Calculated properties

Calculations on a (111)-oriented surface of L12 Fe$_3$Ni (4.0 Å slab) with optB86b-vdW yield a WF of 5.04 eV.
With DFT (PBEsol), we obtain for YZrIr (P31m) a density of states within about 0.4 eV of the Fermi energy of 0.924 states/eV per atom.
Calculations on Sc$_3$Ni$_4$P$_4$ (C2/m) with mBEEF yield a density of states within about 0.4 eV of the Fermi energy of 0.344 states/eV per atom.
Calculations on the (101) surface of Y3ScAg2 (P4/mmm) (17.0 Å film) with DFT (PBEsol) yield a WF of 3.44 eV.
Calculations on a neutral As vacancy ($\mathrm{V_{As}}$) (site 3 of 7) in In$_5$Ga$_2$As$_7$ (R3m) (42-atom supercell) with DFT (r2SCAN) yield an average outward breathing displacement of the defect's nearest neighbours of -0.233 Å and a maximum host-atom displacement Δr$_{max}$ of 0.449 Å.
Calculations on MnV2WO8 (Cmmm) with DFT (r2SCAN) yield a cell volume per atom of 10.5 Å³ per atom.
Calculations on Li substituting for Mo ($\mathrm{Li_{Mo}}$) (site 1 of 2) in delta3-MoN (1 out of 16) with DFT (r2SCAN) yield a unit-cell edge length a of 5.740 Å, a c-axis length of 5.581 Å and a relative change in volume per atom of -0.927 %.
Calculations on NiCu3 (I4/mmm) with DFT (r2SCAN) yield a unit-cell edge length a of 3.570 Å, a c-axis length of 13.96 Å, a density ρ of 9.307 g/cm3, a mean nearest-neighbour distance of 2.495 Å and a minimum atomic pair distance r$_{min}$ of 2.494 Å.
With DFT (LDA), we obtain for Se substituting for Te ($\mathrm{Se_{Te}}$) (next to 3 Sc) in Sc$_2$GeSb$_2$Te$_7$ (P-3m1) (1 out of 21) (remark: doubtful: it includes the strain energy of another functional's geometry) a substitutional energy of -0.63 eV.
With hybrid DFT (HSE06), we obtain for a neutral Se vacancy ($\mathrm{V_{Se}}$) in Pd$_3$Se (P1) (32-atom supercell, Se-rich conditions) (remark: doubtful: it includes the strain energy of another functional's geometry) a formation energy of 2.22 eV.
With DFT (PBEsol), we obtain for a (010)-oriented surface of LiVTiSe$_4$ (Cm) (8.7 Å slab) a γ$_{surf}$ of 0.56 J m⁻².
With DFT (PBEsol), we obtain for HfV (Pm-3m) a density of states within about 0.4 eV of the Fermi energy of 1.619 states/eV per atom, a spin polarisation in the vicinity of the Fermi level of -11.60 %, a Voigt–Reuss–Hill shear modulus of 26.40 GPa, a VRH-averaged elastic modulus E of 73.16 GPa, a largest atomic spin magnetic moment of 1.393 Bohr magnetons and a mixing energy relative to V and Hf in the Im-3m structure of 118.1 meV per atom.